Computed values

tetragonal RuZn8 [No. 139] / r2SCAN meta-GGA / electrons per atom (filled shells, Ru 4d): 8.1 / band centre from the Fermi level (filled shells, Ru 4d): -2.07 eV / electrons per atom (filled shells, Zn 3d): 10 / band centre from the Fermi level (filled shells, Zn 3d): -7.85 eV
tetragonal CuYZr [No. 129] / r2SCAN meta-GGA / electrons per atom (filled shells, Y 4d): 2.1 / band centre from the Fermi level (filled shells, Y 4d): -1.33 eV / electrons per atom (filled shells, Zr 4d): 3.2 / band centre from the Fermi level (filled shells, Zr 4d): -1.59 eV / electrons per atom (filled shells, Cu 3d): 9.6 / band centre from the Fermi level (filled shells, Cu 3d): -3.50 eV
orthorhombic GeHfRh [No. 62] / r2SCAN meta-GGA / electrons per atom (filled shells, Hf 5d): 3.0 / band centre from the Fermi level (filled shells, Hf 5d): -2.65 eV / electrons per atom (filled shells, Rh 4d): 8.3 / band centre from the Fermi level (filled shells, Rh 4d): -3.07 eV / electrons per atom (filled shells, Ge 4s): 1.3 / band centre from the Fermi level (filled shells, Ge 4s): -9.73 eV
Rb2Sn2SbAs [P3m1] / r2SCAN+rVV10 / electrons per atom (filled shells, As 4p): 3.8 / band centre from the valence band top (filled shells, As 4p): -2.60 eV
monoclinic C5HN9O4 [No. 14] / r2SCAN+rVV10 / electrons per atom (filled shells, N 2p): 2.8 / band centre from the valence band top (filled shells, N 2p): -5.35 eV
rhombohedral Ba8I4PSb3 [No. 166] / r2SCAN+rVV10 / electrons per atom (filled shells, Ba 5p): 6.0 / band centre from the valence band top (filled shells, Ba 5p): -13.24 eV / electrons per atom (filled shells, Sb 5s): 1.8 / band centre from the valence band top (filled shells, Sb 5s): -7.29 eV / electrons per atom (filled shells, Sb 5p): 5.0 / band centre from the valence band top (filled shells, Sb 5p): -0.47 eV
cubic C4Hf3Ti [No. 221] / r2SCAN meta-GGA / electrons per atom (filled shells, Hf 5d): 2.8 / electrons per atom (filled shells, Ti 3d): 2.6 / band centre from the Fermi level (filled shells, Ti 3d): -2.67 eV / electrons per atom (filled shells, C 2p): 3.3 / band centre from the Fermi level (filled shells, C 2p): -2.86 eV
tetragonal AlGa2Mn5 [No. 139] / r2SCAN meta-GGA / electrons per atom (filled shells, Mn 3d): 5.7 / band centre from the Fermi level (filled shells, Mn 3d): -2.83 eV / electrons per atom (filled shells, Ga 4s): 1.2 / band centre from the Fermi level (filled shells, Ga 4s): -7.24 eV / electrons per atom (filled shells, Ga 4p): 2.6 / band centre from the Fermi level (filled shells, Ga 4p): -3.88 eV